## (0 1 0) TaW surface (space group Cmmm), 6.9 Å film
EAM (force field) results
E_surf: 2.26 J/m²

## W2MoSi6 (space group C222), (001) surface, 6.6 Å film
vdW-DF-C09 results
remark: doubtful: it includes the strain energy of another functional's geometry
E_surf: 2.59 J/m²

## (1 1 0) Heusler Ni2MgSn surface, 10.8 Å film
PBE results
remark: doubtful: it includes the strain energy of another functional's geometry
E_surf: 0.95 J/m²

## WMo4 (space group I4/m), (110) surface, 9.9 Å film
LDA results
E_surf: 3.60 J/m²

## (0 1 0) HfTiSi2 surface (space group P21/m), 7.4 Å film
r2SCAN results
remark: doubtful: it includes the strain energy of another functional's geometry
E_surf: 1.93 J/m²

## (10-10) wurtzite CdS surface (space group P63mc), 14.3 Å film
SevenNet-l3i5+D3(BJ) (machine-learned potential) results
E_surf: 0.49 J/m²

## (10-10) hexagonal Ni2P surface, 10.1 Å film
PBEsol results
E_surf: 1.46 J/m²

## (10-10) CaMgS2 surface (space group R-3m), 6.7 Å film
MACE-MPA-0 (machine-learned potential) results
E_surf: 0.87 J/m²